crystal  case  functional  remark  result
methylated amorphous SiO2 (a model of SiOCH), with 2.8 Si-CH3 and 1.4 OH per nm²  reaction O-H* + Ru(cymene)(chd) → O-Ru(chd)(cymene·H)* (Ru(cymene)(chd) = (1,3-cyclohexadiene)(p-cymene)ruthenium), 1.45 nm² cell  r2SCAN+rVV10  one patch of a glass that a learned potential made; the slab may have a lower form  Bader charge on the reacting O atom in the transition state -1.46 e; Bader charge on the reacting H atom in the transition state 0.43 e; Bader charge on the reacting Ru atom in the transition state 0.79 e; Bader charge on the reacting C atom in the transition state -0.15 e
hydroxylated monoclinic HfO2(-111), with 2.3 terminal OH, 2.3 bridging OH and 2.3 H2O per nm²  reaction O-H* + SiMe3(NMe2) → O-SiMe3* + HNMe2 (first ligand exchange), periodic cell with a 1.31 nm² cross section  r2SCAN+rVV10  charges from the smooth valence density  net Bader charge of the reacting O at the TS -1.36 e; net Bader charge of the reacting H at the TS 0.55 e; net Bader charge of the reacting Si at the TS 2.82 e; net Bader charge of the reacting N at the TS -1.39 e
OH-terminated amorphous Al$_{2}$O$_{3}$ (7.2 OH nm⁻²)  reaction AlMe3 → AlMe2* + Me* (AlMe3 = trimethylaluminium) at a full inhibitor layer of bis(dimethylamino)dimethylsilane (bound by SiMe2(NMe2)2 + H* → SiC4H12N* + C2H7N; 1.8 per nm²), less one molecule per cell,, lateral cell area: 1.11 nm²  r2SCAN+rVV10  one patch of a glass that a learned potential made; the slab has a lower form  Bader charge on the reacting O atom in the transition state -1.72 e; Bader charge on the reacting C atom in the transition state -0.72 e